LiSrN (P42/mmc): calculated and measured properties

### Lattice constant a
| source | value | notes |
|---|---|---|
| DFT-PBE | 3.925 Å | calculated |
| DFT-r2SCAN | 3.923 Å | calculated |
| expt. | 3.924 Å | - |

### Lattice constant c
| source | value | notes |
|---|---|---|
| DFT-r2SCAN | 7.052 Å | calculated |
| DFT-PBE | 7.094 Å | calculated |
| expt. | 7.085 Å | - |